Within PBEsol, a (100)-oriented tetragonal ZrPd2Cu surface in I4/mmm (3.9 Å film) is found to have a surface energy σ of 2.12 J m-2.

a (110)-oriented tetragonal Ti5Ru3 surface in P4/mmm (4.3 Å film) was studied in PBEsol, where its surface energy σ equals 2.42 J m-2.

a (010)-oriented monoclinic V4Rh surface in C2/m (6.2 Å film) was studied in r2SCAN+SOC (remark: doubtful: it includes the strain energy of another functional's geometry), where its surface energy σ equals 2.84 J m-2.

The (10-10) surface of Mg6PtAg2 in P-3m1 (12.2 Å film) was studied in PET-OMat-S (machine-learned potential), where its surface energy σ equals 0.80 J m-2.

Within HSE06, a (100)-oriented tetragonal BaRhPdSb2 surface in P4/nmm (4.7 Å film) (remark: doubtful: it includes the strain energy of another functional's geometry) is found to have a surface energy σ of 0.63 J m-2.

Within LDA, a (001)-oriented tetragonal Au2Cu surface in I4/mmm (11.4 Å film) (remark: doubtful: it includes the strain energy of another functional's geometry) is found to have a surface energy σ of 1.17 J m-2.

Within r2SCAN, a (110)-oriented cubic FrAt surface in Pm-3m (9.9 Å film) is found to have a surface energy σ of 0.13 J m-2.

a (100)-oriented tetragonal CaNiSi3 surface in I4mm (4.0 Å film) was studied in HSE12s (remark: doubtful: it includes the strain energy of another functional's geometry), where its surface energy σ equals 1.11 J m-2.

Within PBEsol, a (100)-oriented orthorhombic InGaAl3P5 surface in Imm2 (7.8 Å film) is found to have a surface energy σ of 0.89 J m-2.

a (11-20)-oriented rhombohedral LaAgSeTe surface in R-3m (4.7 Å film) was studied in r2SCAN, where its surface energy σ equals 0.38 J m-2.

Within vdW-DF3-opt1, a (100)-oriented tetragonal SrRuPF surface in P4/nmm (10.0 Å film) (remark: doubtful: it includes the strain energy of another functional's geometry) is found to have a surface energy σ of 1.43 J m-2.

The (100) surface of LaZnAs2 in P4/nmm (8.1 Å film) was studied in HSE06 (remark: doubtful: it includes the strain energy of another functional's geometry), where its surface energy σ equals 0.54 J m-2.

a (100)-oriented orthorhombic Hg3SSe2 surface in Cmc2_1 (19.2 Å film) was studied in r2SCAN, where its surface energy σ equals 0.16 J m-2.

Within r2SCAN, a (10-10)-oriented hexagonal MnFeSi surface in P-62m (16.4 Å film) is found to have a surface energy σ of 2.28 J m-2.

a (010)-oriented monoclinic VMo2 surface in P2_1/m (10.9 Å film) was studied in LDA (remark: doubtful: it includes the strain energy of another functional's geometry), where its surface energy σ equals 3.24 J m-2.

a (11-20)-oriented trigonal CdZn3Se3Te surface in P3m1 (4.1 Å film) was studied in PBEsol, where its surface energy σ equals 0.22 J m-2.

a (010)-oriented monoclinic CaAgGe2 surface in P2_1/m (6.4 Å film) was studied in PET-OMat-S (machine-learned potential), where its surface energy σ equals 0.64 J m-2.

The (100) surface of Rh2O3(II)-type Fe2O3 in Pbcn (3.4 Å film) was studied in rigid-ion Morse (force field), where its surface energy σ equals 3.44 J m-2. In the lab, Fe2O3 (haematite, R-3c) shows a mean surface energy of 1.357 J/m² (surface free energy in vacuo).

Within EAM (force field), a (100)-oriented monoclinic TaW5 surface in C2/m (14.3 Å film) is found to have a surface energy σ of 2.94 J m-2.

Within MACE-MPA-0+D3(BJ) (machine-learned potential), a (010)-oriented monoclinic Zn2SeTe surface in Cm (4.1 Å film) is found to have a surface energy σ of 0.40 J m-2.

Within PBEsol, a (010)-oriented monoclinic IrTe5 surface in C2/m (10.2 Å film) is found to have a surface energy σ of 0.60 J m-2.

a (110)-oriented cubic Rh2ZnGe surface in Fm-3m (8.4 Å film) was studied in HSE12s (remark: doubtful: it includes the strain energy of another functional's geometry), where its surface energy σ equals 1.34 J m-2.

a (001)-oriented monoclinic GaNbO4 surface in P2/c (7.4 Å film) was studied in HSE06, where its surface energy σ equals 1.35 J m-2.

Within HSEsol, a (100)-oriented tetragonal RhNi surface in I4_1/amd (7.2 Å film) (remark: doubtful: it includes the strain energy of another functional's geometry) is found to have a surface energy σ of 2.81 J m-2.